DFT results

formula	space group	method	polycrystalline transverse sound velocity [km/s]	Debye temperature from elastic constants [K]
Sn3Si2Ge	I-4m2, #119	GFN1-xTB (tight binding)	2.109	233.3
Al5Cu2Ni3	C2/m, #12	SevenNet-0 (machine-learned potential)	2.615	370.2
Zn4SeS2Te	Amm2, #38	Stillinger-Weber (force field)	2.707	317.7
TaNbMo2As8	P1	PET-OMAD-S (machine-learned potential)	3.041	390.1
LuSiGeNbO8	I-4m2	DFT (PBE)	3.837	564.0
Mg3SnSe4	Pm-3m, #221	DFT (PBE)	2.715	315.8
PdPtGe2	Pmn21	SevenNet-l3i5 (machine-learned potential)	1.498	197.2
Ga4AlIn3O12	R3	MACE-MPA-0 (machine-learned potential)	3.426	513.9
Mg3Cu2Ag3	C222, #21	PET-OMAD-S (machine-learned potential)	2.072	275.2
Nb6CN2	P312, #149	PET-MAD-S 1.6 (machine-learned potential)	3.188	444.8
MgTaVO6	Amm2, #38	r2SCAN meta-GGA	2.268	304.0
KTlTiF6	P3m1, #156	PET-MAD-S 1.6 (machine-learned potential)	1.738	233.6